DFT results

When the Ga_Zr–Vac_O center in monoclinic zirconium oxide (charge -2, spin 1/2, on the O site with 3 Zr at a mean 2.09 Å, about C1 symmetry, nucleus: Zr with 7 O at 2.04 to 2.27 Å, 3.46 Å from the atom with the most spin) is calculated with PBEsol on HSE06 geometries (remark: not checked against measurements), the quadrupole coupling eQVzz/h of ⁹¹Zr is -25.8 MHz.
We ran r²SCAN on HSE06 geometries on the Y_Hf–Vac_O center in hafnium zirconate (HfZrO4) (Pc, no. 7) (polar orthorhombic phase, Hf and Zr in alternate (001) planes, charge 0, spin 1/2, on the O site with 2 Hf and 1 Zr at a mean 2.11 Å, about C1 symmetry, nucleus: Zr with 6 O at 2.03 to 2.22 Å, with the most spin) and found that its quadrupole coupling eQVzz/h of ⁹¹Zr is -55.6 MHz and its net spin on the atom (in its Voronoi cell) is 0.273 electrons.
We ran r²SCAN on HSE06 geometries on P on Si's site next to a vacancy of Si in ZrSiO4 (I41/amd) (charge 0, spin 1/2, about Cs symmetry, nucleus: Zr with 8 O at 2.11 to 2.27 Å, 4.83 Å from the atom with the most spin) and found that its quadrupole coupling eQVzz/h of ⁹¹Zr is -15.1 MHz and its net spin on the atom (in its Voronoi cell) is -0.001 electrons.